formula, symmetry, functional, result
hexagonal Ca2SnBi2, P6_3/mmc, r2SCAN+rVV10, Vzz(Ca) 0.69 ×10²¹ V/m²; EFG asymmetry parameter η at the Ca site 0.00; abs(CQ) for Ca 0.677 MHz; highest nuclear quadrupole resonance frequency of calcium 0.145 MHz; Vzz(Sn) 4.64 ×10²¹ V/m²; EFG asymmetry parameter η at the Sn site 0.00
monoclinic La5RuPt2, C2/m, DFT-r2SCAN, average volume per atom 32 Å3/atom